DFT results

polar orthorhombic (Pca21) Hf0.5Zr0.5O2 with Zn on 3.12% of the cation sites and compensating vacancies on 1.56% of the O sites ((111) film at +2% biaxial strain, one quasi-random Zr16Hf15ZnO63 cell, single domain, axis 1 the long one and 3 along the polarization as counted from fluorite) was studied in r²SCAN (remark: not checked against measurements), where its piezoelectric tensor component e<sub>33</sub> equals -1.28 C/m2, its piezoelectric tensor component e<sub>31</sub> equals -2.87 C/m2, its piezoelectric tensor component e<sub>32</sub> equals -1.91 C/m2, its piezoelectric tensor component e<sub>15</sub> equals -0.43 C/m2 and its piezoelectric tensor component e<sub>24</sub> equals 0.64 C/m2.
wurtzite-type AlN with strontium substituted on 12.5% and hafnium on 12.5% of the cation sites (zero stress, one Al<sub>36</sub>Sr<sub>6</sub>Hf<sub>6</sub>N<sub>48</sub> special quasirandom structure (SQS), single-domain) was studied in HSE (remark: not checked against measurements), where its piezoelectric tensor component e<sub>33</sub> equals 1.34 C/m2, its piezoelectric tensor component e<sub>31</sub> equals -0.58 C/m2, its piezoelectric tensor component e<sub>15</sub> equals -0.32 C/m2 and its e31,f equals -1.14 C/m2.
polar o-Hf<sub>0.5</sub>Zr<sub>0.5</sub>O<sub>2</sub> co-doped on the cation sublattice with Sc (9.38%) and V (9.38%) (0 GPa, Hf<sub>13</sub>Zr<sub>13</sub>Sc<sub>3</sub>V<sub>3</sub>O<sub>64</sub> quasirandom supercell, single configuration, single domain, 1-axis on the long axis, 3-axis on the polarization vector as defined from cubic fluorite) was studied in r²SCAN (remark: not checked against measurements; functionals disagree widely), where its piezoelectric tensor component e<sub>33</sub> equals -0.80 C/m2.
polar o-Hf<sub>0.5</sub>Zr<sub>0.5</sub>O<sub>2</sub> co-doped on the cation sublattice with Zn (6.25%) and W (6.25%) (0 GPa, Hf<sub>14</sub>Zr<sub>14</sub>Zn<sub>2</sub>W<sub>2</sub>O<sub>64</sub> quasirandom supercell, single configuration, single domain, 1-axis on the long axis, 3-axis on the polarization vector as defined from cubic fluorite) was studied in r2SCAN+rVV10 (remark: not checked against measurements), where its piezoelectric tensor component e<sub>33</sub> equals -1.59 C/m2, its piezoelectric tensor component e<sub>31</sub> equals -2.20 C/m2, its piezoelectric tensor component e<sub>32</sub> equals -1.70 C/m2, its piezoelectric tensor component e<sub>15</sub> equals -0.31 C/m2 and its piezoelectric tensor component e<sub>24</sub> equals 0.68 C/m2.